DFT results

rhombohedral CsIO₃ [R3m], under biaxial strain of -2.4% in the (0001) plane
functional: PBEsol+D3(BJ)
remark: without LO-TO splitting
highest zone-center phonon: 707 cm⁻¹

orthorhombic GdCoGe₃ [Cmmm]
functional: HSE06
formation energy: -0.45 eV per atom